DFT results

Ga6P3SbAs2 [Pm, no. 6] | DFT-PBEsol | heat of formation -0.30 eV atom⁻¹
MgSiP2 [Pna2_1, no. 33] | DFT-PBE (remark: doubtful: it includes the strain energy of another functional's geometry) | heat of formation -0.44 eV atom⁻¹
SnSb2Te4 [R-3m, no. 166], atomically thin sheet, number of layers: 1 | r2SCAN+rVV10 (remark: doubtful: it includes the strain energy of another functional's geometry) | heat of formation -0.12 eV atom⁻¹
AuAg3 [Pmmn] | PET-OMat-S (machine-learned potential) | heat of formation -0.04 eV atom⁻¹
TaAs [I4_1md, no. 109] | DFT-PBE | heat of formation -0.54 eV atom⁻¹
Ta2WVO8 [P2/m] | DFT (r2SCAN) (remark: doubtful: it includes the strain energy of another functional's geometry) | heat of formation -2.59 eV atom⁻¹
Ag2In3 [P-3m1, no. 164] | PET-OMat-S (machine-learned potential) | heat of formation -0.01 eV atom⁻¹
ScCoTe [F-43m] | DFT-PBE | heat of formation -0.79 eV atom⁻¹